Calculated properties

[DFT (LDA)] AuCu6Sn5 [P-6m2], Mn substituting for Cu (site 1 of 3), 1 in 18: near-Fermi-level density of states (DOS, window half-width ≈ 0.4 eV) = 0.409 states/eV per atom, spin polarization near the Fermi level = -9.32 %, total spin magnetic moment of the cell = 3.077 Bohr magnetons, largest on-site spin moment = 2.843 Bohr magnetons
[BEEF-vdW] orthorhombic intermetallic Ba5Ag3 [#69]: near-Fermi-level density of states (DOS, window half-width ≈ 0.4 eV) = 1.031 states/eV per atom